{"formula": "amorphous In-Ga-Zn-O (In:Ga:Zn = 2:1:2)", "case": "O atom (bonded to 3 In and 1 Zn; 3.07 Å from the defect) at an O vacancy (charge +2; the missing O was bonded to 2 In and 1 Zn; nearest metals In at 2.2 Å, In at 2.3 Å, Zn at 2.5 Å, Zn at 2.9 Å and Ga at 3.5 Å)", "xc": "r2SCAN meta-GGA", "remark": "such values missed their lab check; a learned potential made the glass", "quadrupole coupling C_Q of ¹⁷O [MHz]": -1.10, "field-gradient asymmetry η": 0.33}
{"formula": "a-InGaZnO₄ (cooling rate 3 K/ps)", "case": "O atom (bonded to 2 Ga and 2 Zn; 2.71 Å from the defect) at interstitial H (charge -1; as H on metal; nearest metals Zn at 1.6 Å, Ga at 1.7 Å, Zn at 3.0 Å, Ga at 3.2 Å and In at 3.3 Å)", "xc": "LAK on r2SCAN geometries", "remark": "such values missed their lab check; a learned potential made the glass; usually not the lowest form at this charge; the sign means little, as η is near 1", "quadrupole coupling C_Q of ¹⁷O [MHz]": -2.31}
{"formula": "amorphous In-Ga-Zn-O (In:Ga:Zn = 2:3:1)", "case": "O atom (bonded to 1 In and 2 Ga; 3.91 Å from the defect) at interstitial H (charge -1; as a hydroxyl; nearest metals In at 2.6 Å, Ga at 2.8 Å, In at 2.9 Å, Ga at 3.0 Å and In at 3.1 Å)", "xc": "HSE06 on r2SCAN geometries", "remark": "such values missed their lab check; a learned potential made the glass; metals trap two of the electrons, and in HSE06 such forms are almost never as stable as charge +1; includes a lasting rearrangement of the glass", "quadrupole coupling C_Q of ¹⁷O [MHz]": 4.23}
{"formula": "amorphous In-Ga-Zn oxide (In:Ga:Zn = 2:1:3)", "case": "O atom (bonded to 2 Ga and 1 Zn; 2.61 Å from the defect) at an O vacancy holding one H (charge -1; as H on metal; the missing O was bonded to 2 In and 2 Zn; nearest metals In at 1.4 Å, In at 2.3 Å, Zn at 2.4 Å, Zn at 3.1 Å and Zn at 3.1 Å)", "xc": "HSE06 on r2SCAN geometries", "remark": "such values missed their lab check; a learned potential made the glass; it may ionize in a larger cell; metals trap two of the electrons, and in HSE06 such forms are almost never as stable as charge +1", "quadrupole coupling C_Q of ¹⁷O [MHz]": 6.04}
{"formula": "amorphous Ga-Zn oxide (Ga:Zn = 1:2)", "case": "O atom (bonded to 2 Ga and 2 Zn; 3.99 Å from the defect) at interstitial H (charge +1; as a hydroxyl; nearest metals Zn at 2.4 Å, Zn at 2.5 Å, Ga at 2.6 Å, Zn at 2.7 Å and Ga at 3.4 Å)", "xc": "LAK on r2SCAN geometries", "remark": "such values missed their lab check; a learned potential made the glass; includes a lasting rearrangement of the glass", "quadrupole coupling C_Q of ¹⁷O [MHz]": -2.58}
{"formula": "amorphous In-Ga-Zn-O (In:Ga:Zn = 4:1:1)", "case": "O atom (bonded to 2 In, 1 Ga and 1 Zn; 2.97 Å from the defect) at an O vacancy with one H 3.2 Å away (charge -1; as H on metal; the missing O was bonded to 2 In, 1 Ga and 1 Zn; the metals nearest to the vacant site are Ga at 1.5 Å, In at 1.9 Å, In at 2.1 Å, Ga at 3.7 Å and In at 3.8 Å)", "xc": "LAK on r2SCAN geometries", "remark": "such values missed their lab check; a learned potential made the glass; it may ionize in a larger cell; metals trap two of the electrons, and in HSE06 such forms are almost never as stable as charge +1; includes a lasting rearrangement of the glass", "quadrupole coupling C_Q of ¹⁷O [MHz]": -2.42}
{"formula": "amorphous GaZnO_x (Ga/Zn = 1/1)", "case": "O atom (bonded to 1 Ga and 3 Zn; 3.27 Å from the defect) at an O vacancy (charge +2; the missing O was bonded to 2 Ga and 1 Zn; nearest metals Zn at 2.0 Å, Ga at 2.2 Å, Ga at 2.9 Å, Zn at 3.3 Å and Ga at 3.5 Å)", "xc": "r2SCAN meta-GGA", "remark": "such values missed their lab check; a learned potential made the glass", "quadrupole coupling C_Q of ¹⁷O [MHz]": -2.96, "field-gradient asymmetry η": 0.88}
{"formula": "amorphous InGaO_x (In/Ga = 1/2)", "case": "O atom (bonded to 2 In and 2 Ga at 1.91 to 2.48 Å), pristine, quenched model 7", "xc": "r2SCAN meta-GGA", "remark": "such values missed their lab check; a learned potential made the glass", "quadrupole coupling C_Q of ¹⁷O [MHz]": 3.23, "field-gradient asymmetry η": 0.73}
{"formula": "amorphous GaZnO_x (Ga/Zn = 5/1)", "case": "O atom (bonded to 3 Ga; 3.33 Å from the defect) at interstitial H (charge -1; as H on metal; nearest metals Zn at 1.6 Å, Ga at 1.7 Å, Ga at 3.0 Å, Ga at 3.1 Å and Ga at 3.6 Å)", "xc": "r2SCAN meta-GGA", "remark": "such values missed their lab check; a learned potential made the glass; usually not the lowest form at this charge", "quadrupole coupling C_Q of ¹⁷O [MHz]": 6.33, "field-gradient asymmetry η": 0.38}
{"formula": "amorphous In-Ga-Zn oxide (In:Ga:Zn = 10:1:1)", "case": "O atom (bonded to 1 In, 1 Ga and 1 Zn; 2.85 Å from the defect) at interstitial H (charge -1; as a hydroxyl; nearest metals Ga at 2.5 Å, In at 2.7 Å, In at 2.9 Å, In at 2.9 Å and In at 2.9 Å)", "xc": "HSE06 on r2SCAN geometries", "remark": "such values missed their lab check; a learned potential made the glass; metals trap two of the electrons, and in HSE06 such forms are almost never as stable as charge +1; the sign means little, as η is near 1", "quadrupole coupling C_Q of ¹⁷O [MHz]": -4.36}
{"formula": "amorphous In-Ga-Zn oxide (In:Ga:Zn = 5:1:6)", "case": "O atom (bonded to 3 In and 1 Zn at 2.04 to 2.22 Å), defect-free, quenched sample 5", "xc": "HSE06 on r2SCAN geometries", "remark": "such values missed their lab check; a learned potential made the glass", "quadrupole coupling C_Q of ¹⁷O [MHz]": 2.58}
{"formula": "amorphous GaZnO_x (Ga/Zn = 1/5)", "case": "O atom (bonded to 1 Ga and 3 Zn; 3.74 Å from the defect) at an O vacancy (charge 0; the missing O was bonded to 2 Ga and 1 Zn; nearest metals Ga at 1.5 Å, Ga at 1.5 Å, Zn at 2.1 Å, Zn at 3.0 Å and Zn at 3.4 Å)", "xc": "LAK on r2SCAN geometries", "remark": "such values missed their lab check; a learned potential made the glass; the sign means little, as η is near 1", "quadrupole coupling C_Q of ¹⁷O [MHz]": -2.17}
{"formula": "amorphous In-Ga-Zn-O (In:Ga:Zn = 1:2:1)", "case": "O atom (bonded to 2 In, 1 Ga and 1 Zn; 3.78 Å from the defect) at interstitial H (charge -1; as a hydroxyl; nearest metals Ga at 2.5 Å, Ga at 2.5 Å, Ga at 2.8 Å, In at 2.8 Å and In at 3.0 Å)", "xc": "r2SCAN meta-GGA", "remark": "such values missed their lab check; a learned potential made the glass; it may ionize in a larger cell; metals trap two of the electrons, and in HSE06 such forms are almost never as stable as charge +1; includes a lasting rearrangement of the glass", "quadrupole coupling C_Q of ¹⁷O [MHz]": -2.21, "field-gradient asymmetry η": 0.76}
{"formula": "amorphous InZnO_x (In/Zn = 5/1)", "case": "O atom (bonded to 2 In and 2 Zn at 1.96 to 2.39 Å), pristine, quenched model 4", "xc": "HSE06 on r2SCAN geometries", "remark": "such values missed their lab check; a learned potential made the glass; the sign means little, as η is near 1", "quadrupole coupling C_Q of ¹⁷O [MHz]": 1.67}
{"formula": "amorphous InZnO_x (In/Zn = 1/5)", "case": "O atom (bonded to 2 In and 2 Zn at 2.07 to 2.40 Å), pristine, quenched model 5", "xc": "r2SCAN meta-GGA", "remark": "such values missed their lab check; a learned potential made the glass", "quadrupole coupling C_Q of ¹⁷O [MHz]": 4.25, "field-gradient asymmetry η": 0.51}
{"formula": "amorphous InGaO_x (In/Ga = 1/1)", "case": "O atom (bonded to 3 In; to 4 In without the defect; 2.40 Å from the defect) at an O vacancy holding one H (charge +1; as H on metal; the missing O was bonded to 3 In and 1 Ga; nearest metals In at 2.5 Å, In at 2.5 Å, In at 2.7 Å, Ga at 2.7 Å and In at 3.0 Å)", "xc": "HSE06 on r2SCAN geometries", "remark": "such values missed their lab check; a learned potential made the glass; includes a lasting rearrangement of the glass", "quadrupole coupling C_Q of ¹⁷O [MHz]": 4.81}
{"formula": "amorphous InZnO_x (In/Zn = 1/3)", "case": "O atom (bonded to 1 In and 3 Zn at 1.94 to 2.15 Å), pristine, quenched model 7", "xc": "r2SCAN meta-GGA", "remark": "such values missed their lab check; a learned potential made the glass", "quadrupole coupling C_Q of ¹⁷O [MHz]": -1.60, "field-gradient asymmetry η": 0.65}
{"formula": "amorphous In-Ga-Zn-O (In:Ga:Zn = 1:3:6)", "case": "O atom (bonded to 2 Ga and 2 Zn; 3.66 Å from the defect) at an O vacancy (charge 0; the missing O was bonded to 1 Ga and 3 Zn; nearest metals Zn at 1.5 Å, Ga at 2.2 Å, Zn at 2.4 Å, Zn at 2.6 Å and Ga at 3.1 Å)", "xc": "HSE06 on r2SCAN geometries", "remark": "such values missed their lab check; a learned potential made the glass; it may ionize in a larger cell", "quadrupole coupling C_Q of ¹⁷O [MHz]": 3.75}
{"formula": "amorphous-phase Ga₂O₃", "case": "O atom (bonded to 3 Ga; 3.25 Å from the defect) at interstitial H (charge +1; as a hydroxyl; nearest metals Ga at 2.4 Å, Ga at 2.5 Å, Ga at 2.8 Å, Ga at 3.0 Å and Ga at 3.1 Å)", "xc": "LAK on r2SCAN geometries", "remark": "such values missed their lab check; a learned potential made the glass; includes a lasting rearrangement of the glass", "quadrupole coupling C_Q of ¹⁷O [MHz]": 5.10}
{"formula": "amorphous In-Zn oxide (In:Zn = 1:2)", "case": "O atom (bonded to 2 In and 2 Zn; 3.60 Å from the defect) at interstitial H (charge +1; as a hydroxyl; nearest metals Zn at 2.4 Å, Zn at 2.4 Å, Zn at 2.5 Å, Zn at 2.6 Å and In at 2.8 Å)", "xc": "HSE06 on r2SCAN geometries", "remark": "such values missed their lab check; a learned potential made the glass", "quadrupole coupling C_Q of ¹⁷O [MHz]": -1.81}
{"formula": "amorphous InZnO_x (In/Zn = 1/1)", "case": "O atom (bonded to 3 In; 3.32 Å from the defect) at an O vacancy (charge 0; the missing O was bonded to 4 In; nearest metals In at 1.4 Å, In at 2.0 Å, In at 2.4 Å, In at 2.5 Å and Zn at 3.3 Å)", "xc": "HSE06 on r2SCAN geometries", "remark": "such values missed their lab check; a learned potential made the glass", "quadrupole coupling C_Q of ¹⁷O [MHz]": 6.48}
{"formula": "amorphous In-Ga-Zn oxide (In:Ga:Zn = 1:1:2)", "case": "O atom (bonded to 1 In, 1 Ga and 1 Zn; 2.91 Å from the defect) at an O vacancy holding one H (charge -1; as H on metal; the missing O was bonded to 1 In, 1 Ga and 1 Zn; nearest metals Ga at 1.7 Å, In at 2.2 Å, Zn at 2.4 Å, Zn at 3.1 Å and Zn at 3.2 Å)", "xc": "r2SCAN meta-GGA", "remark": "such values missed their lab check; a learned potential made the glass; it may ionize in a larger cell; metals trap two of the electrons, and in HSE06 such forms are almost never as stable as charge +1", "quadrupole coupling C_Q of ¹⁷O [MHz]": 5.58, "field-gradient asymmetry η": 0.57}
{"formula": "amorphous In-Ga-Zn oxide (In:Ga:Zn = 1:4:1)", "case": "O atom (bonded to 3 Ga at 1.87 to 1.92 Å), defect-free, quenched sample 7", "xc": "HSE06 on r2SCAN geometries", "remark": "such values missed their lab check; a learned potential made the glass", "quadrupole coupling C_Q of ¹⁷O [MHz]": 5.91}
{"formula": "amorphous InGaO_x (In/Ga = 2/1)", "case": "O atom (bonded to 2 In and 2 Ga; 2.54 Å from the defect) at an O vacancy holding one H (charge -1; as H on metal; the missing O was bonded to 2 In and 2 Ga; nearest metals In at 1.6 Å, In at 2.0 Å, Ga at 2.2 Å, Ga at 3.0 Å and Ga at 3.3 Å)", "xc": "r2SCAN meta-GGA", "remark": "such values missed their lab check; a learned potential made the glass; it may ionize in a larger cell; metals trap two of the electrons, and in HSE06 such forms are almost never as stable as charge +1; includes a lasting rearrangement of the glass", "quadrupole coupling C_Q of ¹⁷O [MHz]": 1.17, "field-gradient asymmetry η": 0.24}
{"formula": "amorphous In-Ga-Zn-O (In:Ga:Zn = 3:2:1)", "case": "O atom (bonded to 1 In and 2 Ga; 3.18 Å from the defect) at an O vacancy (charge 0; the missing O was bonded to 4 In; nearest metals In at 1.7 Å, In at 2.1 Å, In at 2.1 Å, In at 2.3 Å and Ga at 3.3 Å)", "xc": "LAK on r2SCAN geometries", "remark": "such values missed their lab check; a learned potential made the glass", "quadrupole coupling C_Q of ¹⁷O [MHz]": 4.10}
{"formula": "amorphous In2O3", "case": "O atom (bonded to 3 In at 2.09 to 2.14 Å), defect-free, quenched sample 7", "xc": "r2SCAN meta-GGA", "remark": "such values missed their lab check; a learned potential made the glass", "quadrupole coupling C_Q of ¹⁷O [MHz]": 4.16, "field-gradient asymmetry η": 0.84}
{"formula": "amorphous InGaO_x (In/Ga = 3/1)", "case": "O atom (bonded to 3 In and 1 Ga; 2.79 Å from the defect) at an O vacancy holding one H (charge +1; as H on metal; the missing O was bonded to 3 In and 1 Ga; nearest metals In at 2.0 Å, In at 2.4 Å, Ga at 2.5 Å, In at 2.6 Å and In at 2.8 Å)", "xc": "LAK on r2SCAN geometries", "remark": "such values missed their lab check; a learned potential made the glass; includes a lasting rearrangement of the glass; the sign means little, as η is near 1", "quadrupole coupling C_Q of ¹⁷O [MHz]": 2.86}
{"formula": "amorphous GaZnO_x (Ga/Zn = 2/1)", "case": "O atom (bonded to 2 Ga and 1 Zn; 2.92 Å from the defect) at an O vacancy holding one H (charge -1; as H on metal; the missing O was bonded to 2 Ga and 1 Zn; nearest metals Ga at 1.4 Å, Zn at 1.8 Å, Ga at 2.2 Å, Ga at 3.1 Å and Ga at 3.2 Å)", "xc": "r2SCAN meta-GGA", "remark": "such values missed their lab check; a learned potential made the glass; metals trap two of the electrons", "quadrupole coupling C_Q of ¹⁷O [MHz]": 5.35, "field-gradient asymmetry η": 0.68}
{"formula": "amorphous InZnO_x (In/Zn = 2/1)", "case": "O atom (bonded to 2 In and 2 Zn; 2.83 Å from the defect) at an O vacancy holding two H (charge 0; as two H on metals; the missing O was bonded to 4 In; nearest metals In at 2.1 Å, In at 2.3 Å, In at 2.4 Å, In at 2.8 Å and Zn at 3.7 Å)", "xc": "LAK on r2SCAN geometries", "remark": "such values missed their lab check; a learned potential made the glass", "quadrupole coupling C_Q of ¹⁷O [MHz]": 3.85}
{"formula": "amorphous InGaO_x (In/Ga = 1/5)", "case": "O atom (bonded to 2 In and 1 Ga at 1.80 to 2.19 Å), pristine, quenched model 8", "xc": "r2SCAN meta-GGA", "remark": "such values missed their lab check; a learned potential made the glass", "quadrupole coupling C_Q of ¹⁷O [MHz]": 4.20, "field-gradient asymmetry η": 0.18}
{"formula": "amorphous In-Ga-Zn oxide (In:Ga:Zn = 1:1:4)", "case": "O atom (bonded to 1 In and 3 Zn; to 2 In and 2 Zn without the defect; 3.28 Å from the defect) at an O vacancy (charge +2; the missing O was bonded to 2 In and 2 Zn; nearest metals Zn at 2.2 Å, Zn at 2.2 Å, Ga at 2.7 Å, In at 2.8 Å and In at 2.9 Å)", "xc": "HSE06 on r2SCAN geometries", "remark": "such values missed their lab check; a learned potential made the glass", "quadrupole coupling C_Q of ¹⁷O [MHz]": -3.58}
{"formula": "amorphous In-Ga-Zn-O (In:Ga:Zn = 1:3:2)", "case": "O atom (bonded to 1 In, 2 Ga and 1 Zn; 3.58 Å from the defect) at an O vacancy (charge +2; the missing O was bonded to 3 Ga and 1 Zn; nearest metals Ga at 2.1 Å, Ga at 2.3 Å, Ga at 2.3 Å, Zn at 2.4 Å and Ga at 3.0 Å)", "xc": "r2SCAN meta-GGA", "remark": "such values missed their lab check; a learned potential made the glass", "quadrupole coupling C_Q of ¹⁷O [MHz]": 3.47, "field-gradient asymmetry η": 0.43}